AuAg2Sn3 (#42), uniaxial [100] strain of -2%
functional: PBEsol
unit-cell edge length a: 5.434 Å
b: 9.667 Å
lattice parameter c: 9.617 Å
ρ_calc: 10.11 g/cc
mean nearest-neighbour distance: 2.824 Å
minimum first-shell distance around Au: 2.860 Å

CaRuO2Se (P4/mmm), at 15 GPa
functional: PBEsol
remark: doubtful
largest on-site spin moment: 0.000 Bohr magnetons

SnGeSe2, free-standing 2D crystal
functional: LDA
remark: doubtful
ionization potential: 4.34 eV

antifluorite K2Te, shear strain of +3.6% between the [001] and [110] directions
functional: PBE
mean nearest-neighbour distance: 3.530 Å
minimum first-shell distance around K: 3.530 Å
longest K bond length in the first coordination shell: 3.607 Å